K2Ge(IO3)6 (R-3), N-for-O substitution (N(O)), 18f site, fractional coordinates 0.08, 0.16, 0.1 / r²SCAN with HSE06 band edges / (+3/+2) triple donor level above the valence band 1.16 eV / (+3/+2) triple donor level below the conduction band 3.37 eV / (0/−1) acceptor level above the valence band 1.83 eV / (0/−1) acceptor level below the conduction band 2.70 eV
α-Li3BO3, interstitial H (H(i)), in the growth limit that most favours this defect / r²SCAN with HSE06 band edges / E_form at the VBM (q = +1) -1.35 eV / E_form at the VBM (q = 0) 3.59 eV / E_form at the VBM (q = -1) 6.62 eV
Ca2Ge3O8 (C2/m), O-site vacancy (V(O)), Wyckoff position 8j (0.1, 0.22, 0.89) / r²SCAN with HSE06 band edges (remark: further charges may be stable) / FWHM at 300 K of the luminescence from hole capture by a centre of charge 0 0.72 eV
Sc3As2Te (P63/mmc), (10-10) surface, ending in 0.5 Te (out of ScTe) over Sc (out of ScAs), As (out of ScAs), ScTe0.5 (out of ScTe) and ScAs / r2SCAN meta-GGA / tensile surface stress τ averaged over in-plane directions 1.3 N/m
Ga8As7N (1 0 0) (F-43m), terminated by half a layer of Ga over 2 Ga and As3N and, on the other side, terminated by half a layer of Ga over 4 As / r2SCAN meta-GGA / average surface formation energy 0.97 J/m² / average tensile surface stress (τ11 + τ22)/2 0.1 N/m
ZrO2 (Pca2_1), self-trapped hole (STH) / r2SCAN meta-GGA / E_trap 0.52 eV / energy level above the valence band maximum 1.51 eV / structural distortion energy ΔE_dist 0.99 eV / hopping energy barrier E_hop 0.04 eV
Ge0.5Ti0.5O2 (P42/mnm), random alloy / r2SCAN meta-GGA / ΔE_mix 24.8 meV atom⁻¹ / alloy interaction parameter 0.298 eV per shared site / mass density 5.17 g/cm³ / excess volume over the linear Vegard interpolation between end members 0.3 %
Ag2Ga2Te3Se (C2), Ag-site vacancy (V(Ag)), in the growth limit that most favours this defect / r²SCAN+rVV10 with HSE06 band edges / E_form at the VBM (q = 0) 0.62 eV / E_form at the VBM (q = -1) 0.65 eV
CaIr2Si2 (1 0 1) (I4/mmm), terminated by Si over Ir / r2SCAN meta-GGA / surface energy per unit area 1.99 J/m²
Ba2ZnS3 (1 0 0) (Pnma), terminated by Ba over S and S / r²SCAN+rVV10 / surface relaxation Δz of the outer Ba atoms (relative to the slab center, outward positive) -0.38 angstrom
Ti4GeSi7 (0 1 1) (I2_12_12_1), terminated by TiSi2 over TiSi2 and TiGeSi and, on the other side, terminated by TiSi2 over TiGeSi / r2SCAN meta-GGA / average surface formation energy 1.97 J/m² / average tensile surface stress (τ11 + τ22)/2 1.7 N/m
CdCN2 (R-3m), native N interstitial (N(i)), in equilibrium with the host's decomposition products / r²SCAN with HSE06 band edges / E_form at the VBM (q = +1) 3.66 eV / E_form at the VBM (q = 0) 3.87 eV / E_form at the VBM (q = -1) 5.82 eV / E_form at the VBM (q = -2) 8.31 eV / E_form at the VBM (q = -3) 10.82 eV
Ca3Pd2 (10-11) (R-3), terminated by Pd over Ca / r2SCAN meta-GGA / surface relaxation Δz of the outer Pd atoms (relative to the slab center, outward positive) -0.22 angstrom
SrB2S4 (01-15) (R-3), terminated by half a layer of S over 2 S and B / r2SCAN meta-GGA / surface relaxation Δz of the outer S atoms (relative to the slab center, outward positive) -0.55 angstrom
BaAu2GeS4 (0 1 0) (C222_1), terminated by Ba over 2 S, from the bulk band edges / r2SCAN meta-GGA / ionization potential 4.18 eV
Cu3V2O8 (P21/c), (001) surface, ending in O (out of VO) over O, V (out of VO) and Cu, from the bulk band edges / r2SCAN meta-GGA / electron affinity χ 6.81 eV
CuAlTeSe (Cc), (110) surface, ending in Te over Al, from the bulk band edges / r2SCAN meta-GGA / electron affinity χ 3.71 eV
Ca3NbO6 (P21/c), (10-2) surface, ending in O over Ca / r2SCAN meta-GGA / work function Φ 4.49 eV
2H-MoS2 (P63/mmc), Bi on S's site / r²SCAN+rVV10 with HSE06 band edges / N_unpaired (q = 0) 1 / N_unpaired (q = -1) 0.00
BN, Ge migration by the interstitial mechanism, zinc-blende, charge 0 / r2SCAN meta-GGA (remark: this method missed its lab check) / E_mig for diffusion in three dimensions 6.01 eV
fibrous red phosphorus (P), substitutional C impurity (C(P)), on the 2i (0.04, 0.1, 0.35) site / HSE06 hybrid DFT / (0/−1) acceptor level above the valence band 1.04 eV / (0/−1) acceptor level below the conduction band 1.30 eV
BaHf2O5 (1 0 0) (C2/m), terminated by O over HfO, from the bulk band edges / HSE06 hybrid DFT / electron affinity χ 1.07 eV
Ti2Pd2AlSb (I-42d), Al vacancy, in the growth that favours it most / r²SCAN with HSE06 band edges / E_form at the VBM (q = +3) 1.69 eV / E_form at the VBM (q = +2) 1.94 eV / E_form at the VBM (q = +1) 2.25 eV / E_form at the VBM (q = 0) 2.68 eV / E_form at the VBM (q = -1) 3.47 eV / E_form at the VBM (q = -2) 4.36 eV
SnB4O7 (Pmn21), interstitial B / r²SCAN with HSE06 band edges (remark: further charges may be stable) / N_unpaired (q = +3) 0.00 / N_unpaired (q = +2) 1 / N_unpaired (q = +1) 0.00
LaAg2 (Imma), (001) surface, ending in La over 2 Ag / r2SCAN meta-GGA / surface energy per unit area 1.16 J/m²
ZnP2 (1 1 0) (Pna2_1), terminated by Zn over ZnP2, from the bulk band edges / r2SCAN meta-GGA / electron affinity χ 3.51 eV
TlHgAsS3 (1 1 1) (Cmce), terminated by S over TlS / r²SCAN+rVV10 / theoretical surface gap 1.52 eV
CuAl3As2Se2 (P-4m2), small electron polaron / r2SCAN meta-GGA (remark: no self-trapped carrier was found) / E_trap 0.00 eV
alpha-Al2O3 (R-3c), Al-site vacancy (V(Al)) / HSE06 hybrid DFT (remark: v_Al(+3) can rearrange into a lower defect; the host may rearrange around v_Al(+3); v_Al can rearrange into a lower defect; shallow levels aren't counted) / highest thermodynamically stable charge state 3 e
Nb2Al0.5Ga0.5C (P6_3/mmc), statistically disordered mixed crystal / r2SCAN meta-GGA / enthalpy of formation -0.60 eV/atom
chalcopyrite CuGaS2, Ga-on-S antisite (Ga(S)), in the growth limit that most favours this defect / r²SCAN with HSE06 band edges / defect formation enthalpy with the Fermi energy at midgap 2.30 eV
Al4TiO8 (C2/m), neutral O vacancy, site 4i at 0.36 0 0.54, O-rich / r2SCAN meta-GGA / E_f (unrelaxed) 7.33 eV / net moment change 2 μ_B